Computed values

phonons alone in PBEsol, at 300 K predicts that Sc₂TcIn in P4/mmm, #123 has a 300 K mean free path of conduction electrons of 5.0 nm.
phonons alone in PBEsol, at 300 K gives La₂Ir₂I in P-6m2, #187 a 300 K mean free path of conduction electrons of 2.6 nm.
phonons alone in PBEsol, at 300 K predicts that Ca2CuZn in P63/mmc has a 300 K mean free path of conduction electrons of 11.5 nm.
phonons alone in PBEsol, at 300 K gives LuCuZnAl in F-43m a 300 K mean free path of conduction electrons of 12.5 nm.
phonons alone in PBEsol, at 300 K gives Y₃Ir₃SiP₂ in P-62m, #189 a 300 K mean free path of conduction electrons of 6.1 nm.
phonons alone in PBEsol, at 300 K predicts that LuZrSb in P4/nmm has a 300 K mean free path of conduction electrons of 3.8 nm.
phonons alone in r²SCAN, at 300 K predicts that IrAl₃ in P6₃/mmc, #194 has a 300 K mean free path of conduction electrons of 20.2 nm.
phonons alone in PBEsol, at 300 K gives KYGe4 in R-3m a 300 K mean free path of conduction electrons of 10.5 nm.